quartz (silica) (space group P3221), zirconium substitutional on silicon complexed with the silicon vacancy, charge -1, spin 1/2, about C1 symmetry, nucleus: O with 1 O at 1.32 Å and 1 Si at 1.71 Å, 1.32 Å from the atom with the most spin / HSE06 hybrid DFT / ¹⁷O principal hyperfine coupling constant (smallest in magnitude): 24.6 MHz / ¹⁷O principal hyperfine coupling constant (middle by magnitude): 28.8 MHz / largest-magnitude principal value of the ¹⁷O hyperfine tensor: -142 MHz / core correction A1c to the ¹⁷O Fermi-contact hyperfine coupling: 44.1 MHz
zinc oxide (ZnO), gold substitutional on zinc, charge +2, spin 1/2, about Cs symmetry, nucleus: O with 4 Zn at 1.94 to 1.98 Å, 3.09 Å from the atom with the most spin, mean of 2 alike / HSE06 hybrid DFT / ¹⁷O principal hyperfine coupling constant (smallest in magnitude): 0.82 MHz / ¹⁷O principal hyperfine coupling constant (middle by magnitude): 0.89 MHz / largest-magnitude principal value of the ¹⁷O hyperfine tensor: -14.5 MHz / core correction A1c to the ¹⁷O Fermi-contact hyperfine coupling: 4.33 MHz
m-hafnium oxide, chromium substitutional on hafnium, charge +1, spin 1/2, about C1 symmetry, nucleus: O with 1 Cr at 2.08 Å and 3 Hf at 2.17 to 2.44 Å, 2.08 Å from the atom with the most spin / HSE06 hybrid DFT / ¹⁷O principal hyperfine coupling constant (smallest in magnitude): 2.71 MHz / ¹⁷O principal hyperfine coupling constant (middle by magnitude): -6.85 MHz / largest-magnitude principal value of the ¹⁷O hyperfine tensor: 14.1 MHz / core correction A1c to the ¹⁷O Fermi-contact hyperfine coupling: -2.29 MHz
α-Al2O3 (space group R-3c), N on O's site, charge 0, spin 1/2, about C2 symmetry, nucleus: O with 4 Al at 1.86 to 2.02 Å, 2.69 Å from the atom with the most spin, mean of 2 alike / HSE06 hybrid DFT / ¹⁷O principal hyperfine coupling constant (smallest in magnitude): -7.80 MHz / ¹⁷O principal hyperfine coupling constant (middle by magnitude): -7.81 MHz / largest-magnitude principal value of the ¹⁷O hyperfine tensor: -27.8 MHz / core correction A1c to the ¹⁷O Fermi-contact hyperfine coupling: 5.12 MHz
monoclinic zirconia, interstitial carbon, charge +1, spin 1/2, about C1 symmetry, nucleus: O with 4 Zr at 2.10 to 2.26 Å, 2.57 Å from the atom with the most spin / HSE06 hybrid DFT (remark: this charge is never the stable one) / ¹⁷O principal hyperfine coupling constant (smallest in magnitude): -13.1 MHz / ¹⁷O principal hyperfine coupling constant (middle by magnitude): -13.2 MHz / largest-magnitude principal value of the ¹⁷O hyperfine tensor: -21.4 MHz / core correction A1c to the ¹⁷O Fermi-contact hyperfine coupling: 1.86 MHz
IGZO (InGaZnO4) (space group P2/m), zinc vacancy complexed with the zinc vacancy, Ga and Zn ordered in rows, charge -1, spin 1/2, about C1 symmetry, nucleus: O with 1 O at 1.31 Å and 1 In at 2.27 Å, part of the defect and with the most spin / HSE06 hybrid DFT / ¹⁷O principal hyperfine coupling constant (smallest in magnitude): 40.4 MHz / ¹⁷O principal hyperfine coupling constant (middle by magnitude): 44.7 MHz / largest-magnitude principal value of the ¹⁷O hyperfine tensor: -221 MHz / core correction A1c to the ¹⁷O Fermi-contact hyperfine coupling: 72.7 MHz
HfSiO4 (space group I41/amd), vacancy of Si, charge -1, spin 1/2, about C1 symmetry, nucleus: O with 1 O at 1.31 Å and 2 Hf at 2.17 to 2.30 Å, 1.31 Å from the atom with the most spin / HSE06 hybrid DFT / ¹⁷O principal hyperfine coupling constant (smallest in magnitude): 19.4 MHz / ¹⁷O principal hyperfine coupling constant (middle by magnitude): 23.5 MHz / largest-magnitude principal value of the ¹⁷O hyperfine tensor: -123 MHz / core correction A1c to the ¹⁷O Fermi-contact hyperfine coupling: 38.0 MHz
bixbyite In2O3 (space group Ia-3), N on O's site next to N on O's site, charge +3, spin 1/2, about C1 symmetry, nucleus: O with 4 In at 2.12 to 2.23 Å, 2.82 Å from the atom with the most spin / HSE06 hybrid DFT / ¹⁷O principal hyperfine coupling constant (smallest in magnitude): 3.28 MHz / ¹⁷O principal hyperfine coupling constant (middle by magnitude): 3.89 MHz / largest-magnitude principal value of the ¹⁷O hyperfine tensor: -8.47 MHz / core correction A1c to the ¹⁷O Fermi-contact hyperfine coupling: 3.19 MHz